SrB2Se4 (space group Cccm) was studied in revPBE0, where its calculated bandgap equals 3.43 eV.

MgTe (space group R3m) (+1% biaxial strain in the (0001) plane) was studied in r2SCAN0 (remark: doubtful: the k-mesh, or the interpolation on it, may be too coarse), where its calculated bandgap equals 4.13 eV. Experimentally, unstrained MgTe (phase not stated) has a band gap of 3.5 eV (approximate).